Simulation summary

trigonal Al₃As₂Se (space group P3̄m1, no. 164) by DFT (PBEsol) => DOS near EF (about ±0.2 eV) 0.166 states/eV per atom
cubic ScRu₂ (space group Fd3̄m, no. 227) by PBEsol+SOC => DOS near EF (about ±0.2 eV) 1.013 states/eV per atom
triclinic XeC₂O₄F₂ (space group P1̄, no. 2), on the lattice of XeN2O4F2 by HSE06+D3(BJ) => calculated E_gap 5.46 eV
CS2 (space group P42/mnm) by r2SCAN+rVV10+SOC => average volume per atom 26.4 Å3/atom
Na2NiCl5 (space group I4mm) by r2SCAN+SOC => calculated E_gap 0.73 eV
orthorhombic ordered Cd₀.₆Hg₀.₄Se (space group Imm2, no. 44) by hybrid DFT (HSE06) => calculated E_gap 0.79 eV
V2AgO6 (space group P-1), at 6 GPa by hybrid DFT (HSE06) (remark: doubtful: the run may have ended in a false, metastable or unconverged electronic or spin state) => maximum spin magnetic moment on a single atom 0.151 Bohr magnetons
trigonal CdCu₇S₅Se₃ (space group P3m1, no. 156) by SevenNet-0 (machine-learned potential) (remark: without LO-TO splitting) => highest-frequency Γ mode without LO–TO splitting 303 cm^-1
Rh4NiPdZn6 (space group I4/mmm) by DFT (LDA) => DOS near EF (about ±0.4 eV) 0.612 states/eV per atom
monoclinic Cd₄ZnHgSe₅Te (space group Cm, no. 8), +3% uniaxial strain along [001], other dimensions held by DFT (PBEsol) => E_strained − E_unstrained 4.937 meV atom⁻¹, uniaxial stress (tension positive) 2.038 GPa
In2Ga3P4Sb (space group R3m) by MS-PBEl (remark: doubtful: the cell isn't fully relaxed) => E_form -0.22 eV atom⁻¹
trigonal NbVS₂Se₂ (space group P3̄m1, no. 164), no spin by rVV10 => calculated E_gap 0.00 eV